{"compound": "RuInKH6", "space_group": "P312", "method": "optB88-vdW", "V/N [A^3/atom]": 13}
{"compound": "GaAlBP3", "space_group": "P3m1", "system": "at 16 GPa", "method": "PET-MAD-S 1.6 (machine-learned potential)", "V/N [A^3/atom]": 15}